Simulation summary

We ran HSE03 on CoAgCu3 in R3m and found that its mean density of states in a window of roughly ±0.2 eV centred on EF is 0.281 states/eV per atom, its spin polarisation of the electronic states near the Fermi level is -15.45 % and its highest spin moment of any atom is 1.950 Bohr magnetons. When tetragonal Mg2TiSn in P4/mmm, #123 is calculated with r²SCAN, the mean density of states in a window of roughly ±0.2 eV centred on EF is 0.555 states/eV per atom, the average vF is 4.015 10⁵ m/s, the ħω_p (directional average) is 3.895 eV, the basal-plane Drude plasma energy ħω_p is 4.075 eV, the c-axis Drude plasma frequency is 3.509 eV and the (ρλ)_avg over directions is 16.91 10⁻¹⁶ Ω m². We ran HSEsol on tetragonal CaMgAu2Si in I-4m2, #119 and found that its mean density of states in a window of roughly ±0.2 eV centred on EF is 0.433 states/eV per atom. When trigonal HfNbSnC in P-3m1, #164 is calculated with HISS, the mean density of states in a window of roughly ±0.2 eV centred on EF is 0.251 states/eV per atom. We ran PBEsol+SOC on tetragonal Y4Pt3Pd in P4/mmm, #123 and found that its mean density of states in a window of roughly ±0.2 eV centred on EF is 0.570 states/eV per atom. We ran HSE06 on Ti2TaNbN4 in P3m1 and found that its mean density of states in a window of roughly ±0.2 eV centred on EF is 0.261 states/eV per atom. When Ag2CuAl in Pmmm is calculated with TM, the mean density of states in a window of roughly ±0.2 eV centred on EF is 0.278 states/eV per atom and the average vF is 10.86 10⁵ m/s. We ran LDA on orthorhombic Sc2HfN in Immm, #71 (-1.2% (001) biaxial strain) and found that its mean density of states in a window of roughly ±0.2 eV centred on EF is 0.826 states/eV per atom and its average vF is 2.819 10⁵ m/s. When tetragonal Nb2VMn3 in P4/mmm, #123 (+3% (110) biaxial strain) is calculated with r²SCAN, the mean density of states in a window of roughly ±0.2 eV centred on EF is 0.303 states/eV per atom, the strain energy is 26.61 meV/atom and the mean biaxial stress (tension positive) is 9.916 GPa. We ran rev-vdW-DF2 on monoclinic ZrW2N3 in Cm, #8 and found that its mean density of states in a window of roughly ±0.2 eV centred on EF is 0.326 states/eV per atom. When hexagonal VIrCo in P63/mmc, #194 ((0001) in-plane biaxial strain of +1.5%, no out-of-plane cell relaxation) is calculated with MS2, the mean density of states in a window of roughly ±0.2 eV centred on EF is 0.675 states/eV per atom. When HfFe4Pd in F-43m (+6.75% shear strain between [110] and [001]) is calculated with PBEsol+SOC, the mean density of states in a window of roughly ±0.2 eV centred on EF is 0.965 states/eV per atom, the highest spin moment of any atom is 2.181 Bohr magnetons and the largest single-atom μ_orb (magnitude) is 0.066 Bohr magnetons. We ran r²SCAN on Ti2TaW5 in C2/m (+3% biaxial strain in the (001) plane) and found that its mean density of states in a window of roughly ±0.2 eV centred on EF is 0.808 states/eV per atom, its strain energy is 24.66 meV/atom and its mean biaxial stress (tension positive) is 8.752 GPa. When orthorhombic Cr2Mn in Cmcm, #63 (-0.8% (010) biaxial strain) is calculated with r²SCAN, the mean density of states in a window of roughly ±0.2 eV centred on EF is 1.073 states/eV per atom, the strain energy is 2.183 meV/atom and the mean biaxial stress (tension positive) is -4.102 GPa. When orthorhombic Ag2IrCuAl2 in F222, #22 is calculated with HSE06, the mean density of states in a window of roughly ±0.2 eV centred on EF is 0.065 states/eV per atom. When orthorhombic TiW3CN3 in Amm2, #38 is calculated with r²SCAN, the mean density of states in a window of roughly ±0.2 eV centred on EF is 0.291 states/eV per atom. We ran r²SCAN on fluorite-type AuAl2 and found that its mean density of states in a window of roughly ±0.2 eV centred on EF is 0.294 states/eV per atom and its average vF is 11.25 10⁵ m/s. We ran MS0 on cubic Nb3Rh in Fm-3m, #225 and found that its mean density of states in a window of roughly ±0.2 eV centred on EF is 0.573 states/eV per atom and its average vF is 3.850 10⁵ m/s. When orthorhombic Mo5Ru3 in Cmmm, #65 (at the lattice parameters of Ta5Ru3) is calculated with WC, the mean density of states in a window of roughly ±0.2 eV centred on EF is 1.071 states/eV per atom. We ran HSE06 on Zr2Nb4C3 in P-3m1 and found that its mean density of states in a window of roughly ±0.2 eV centred on EF is 0.610 states/eV per atom. When monoclinic EuSrSb2As2 in Pm, #6 is calculated with HSE06, the mean density of states in a window of roughly ±0.2 eV centred on EF is 0.279 states/eV per atom and the highest spin moment of any atom is 6.893 Bohr magnetons. We ran LDA on rhombohedral GeSi3 in R-3, #148 and found that its mean density of states in a window of roughly ±0.2 eV centred on EF is 0.117 states/eV per atom. We ran r2SCAN+SOC on Nb3Sc2Zn in P4/mmm and found that its mean density of states in a window of roughly ±0.2 eV centred on EF is 0.952 states/eV per atom. We ran r²SCAN on orthorhombic Mg5TiGa2 in C222, #21 and found that its mean density of states in a window of roughly ±0.2 eV centred on EF is 0.446 states/eV per atom, its spin polarisation of the electronic states near the Fermi level is -9.98 % and its highest spin moment of any atom is 1.460 Bohr magnetons.